Simulation summary

MnFeO2(OH)2 in Fdd2 | r²SCAN | altermagnetic (AM) stabilisation energy ΔE = min(E_non-AM) − min(E_AM) 8.6 meV per magnetic atom | maximum altermagnetic spin splitting 0.49 eV